First-principles data

LaSbIn₂O₆ (space group P3̄m1); WC (remark: doubtful: it includes the strain energy of another functional's geometry); formation energy: -1.94 eV/atom
InYAl₂N₄ (space group P4̄2m); rev-vdW-DF2; formation energy: -1.05 eV/atom